Tl2Pd3Se4 (Fmmm) by a fit to the RPA's screening (on r2SCAN's bands) → range-separation parameter μ 1.25 Å⁻¹
F4 Hg3 Zn1 (P2_1/c) by a fit to the RPA's screening (on r2SCAN's bands) → range-separation parameter μ 1.27 Å⁻¹
Cu3PSe2S2 (C2) by a fit to the RPA's screening (on r2SCAN's bands) → range-separation parameter μ 1.28 Å⁻¹
K8Zn4Ge4O15(O2) (P21) by a fit to the RPA's screening (on r2SCAN's bands) → range-separation parameter μ 1.35 Å⁻¹
Ba1 Hf1 N2 (Pna2_1) by a fit to the RPA's screening (on r2SCAN's bands) → range-separation parameter μ 1.31 Å⁻¹
O9 Rb2 Si4 (P6_3/m) by a fit to the RPA's screening (on r2SCAN's bands) → range-separation parameter μ 1.44 Å⁻¹
As1 Bi1 O4 (I4_1/a) by a fit to the RPA's screening (on r2SCAN's bands) → range-separation parameter μ 1.38 Å⁻¹
Ag1 B1 O2 (Cc) by a fit to the RPA's screening (on r2SCAN's bands) → range-separation parameter μ 1.33 Å⁻¹
Hf1 Mg1 Sc2 Te6 (C2/m) by a fit to the RPA's screening (on r2SCAN's bands) → range-separation parameter μ 1.20 Å⁻¹
SnF2 (Pbcn) by a fit to the RPA's screening (on r2SCAN's bands) → range-separation parameter μ 1.15 Å⁻¹
Ge2 Na2 Se5 (Pna2_1) by a fit to the RPA's screening (on r2SCAN's bands) → range-separation parameter μ 1.14 Å⁻¹
Be4 Cd1 Te5 (P-4m2) by a fit to the RPA's screening (on r2SCAN's bands) → range-separation parameter μ 1.20 Å⁻¹